a parallel bilayer of SnS2 on ZrS2 sliding from AbC AbC to AbC BcA stacking, sites lettered from the bottom, anions in capitals, strained to a common lattice by LDA (remark: not checked against measurements) -> peak interlayer shear stress (out of AbC AbC stacking) 522 MPa
antiparallel BL SnS2 in the AbC AcB → AbC BaC sliding transition, biaxial strain of -4%, stacking sequence read from the bottom up, capital letters denote anions by r²SCAN+rVV10 (remark: not checked against measurements) -> maximum lateral force per unit area during interlayer sliding 300 MPa, single-layer 2D elastic constant C11 110.2 N/m, single-layer 2D elastic constant C12 31.9 N/m
bilayer of GaSe-type Ga2SSe (Se-Ga-Ga-S from the bottom) on H-MoTe2 sliding from AbA BccB to AbA CaaC stacking, stacking notation starts at the bottom, capitals mark anions, common in-plane lattice imposed on the layers by LDA (remark: not checked against measurements) -> peak interlayer shear stress (out of AbA BccB stacking) 486 MPa
an antiparallel bilayer of MgCl2 on H-MoTe2 sliding from AbA BaC to AbA CbA stacking, sites lettered from the bottom, anions in capitals, strained to a common lattice by LDA (remark: not checked against measurements) -> maximum interlayer shear stress for sliding out of AbA BaC stacking 287 MPa
bilayer of MoSSe (S-Mo-Se from the bottom) on MoSe2 sliding from AbA BaB to AbA CbC stacking, stacking notation starts at the bottom, capitals mark anions, common in-plane lattice imposed on the layers by LDA (remark: not checked against measurements) -> maximum interlayer shear stress for sliding out of AbA BaB stacking 742 MPa
bilayer of WSSe (S-W-Se from the bottom) sliding from AbA BaB to AbA CbC stacking, stacking sequence read from the bottom up, capital letters denote anions by LDA (remark: not checked against measurements) -> maximum interlayer shear stress for sliding out of AbA BaB stacking 804 MPa
antiparallel BL SnSe2 in the AbC AcB → AbC BaC sliding transition, biaxial strain of -4%, stacking sequence read from the bottom up, capital letters denote anions by r²SCAN+rVV10 (remark: not checked against measurements) -> maximum lateral force per unit area during interlayer sliding 303 MPa, single-layer 2D elastic constant C11 95.9 N/m, single-layer 2D elastic constant C12 28.7 N/m
R-type MoSe2 homobilayer switching from AbA BcB to AbA CaC stacking by interlayer sliding, biaxial strain of +1%, stacking sequence read from the bottom up, capital letters denote anions by r²SCAN+rVV10 (remark: not checked against measurements) -> maximum lateral force per unit area during interlayer sliding 430 MPa, single-layer 2D elastic constant C11 112.7 N/m, single-layer 2D elastic constant C12 26.6 N/m
bilayer of WSSe (S-W-Se from the bottom) on MoSSe (S-Mo-Se from the bottom) sliding from AbA BcB to AbA CaC stacking, stacking notation starts at the bottom, capitals mark anions, common in-plane lattice imposed on the layers by LDA (remark: not checked against measurements) -> peak interlayer shear stress (out of AbA BcB stacking) 694 MPa